Computed values

Task: estimate the r2SCAN meta-GGA result for FeIr [#221].
Answer: largest atomic moment 3.35 μB, magnetisation 0.00 T, size of the spin polarisation at Fermi level 0.00 % and lead of parallel spins over the best other order -137 meV per magnetic atom

Q: What does r2SCAN meta-GGA give for IrPd2Ag [P4/mmm] (remark: the magnetic order is undecided)?
A: The largest atomic moment is 0.96 μB, the magnetisation is 0.30 T, the size of the spin polarisation at Fermi level is 3 % and the lead of parallel spins over the best other order is 4 meV per magnetic atom.